First-principles data

compound	theory	remark	bond strength (BDE, 0 K) [eV]
gas-phase dissociation SiCpF3 → SiF3 + Cp	B2GP-PLYP-D3(BJ)//ωB97X-D3(BJ)	not checked against measurements	3.48
the gas-phase dissociation RuBr2(CO)3 → RuBr2(CO)2 + CO	r2SCAN-D4//ωB97X-D3(BJ)	not checked against measurements	1.44
the gas-phase dissociation GaMe2(OtBu) → GaMe2 + OtBu	r2SCAN-D4//ωB97X-D3(BJ)	not checked against measurements	3.92
gas-phase SbOF2 fragmenting into SbF2 and atomic oxygen	B2GP-PLYP-D3(BJ)//ωB97X-D3(BJ)	not checked against measurements	3.08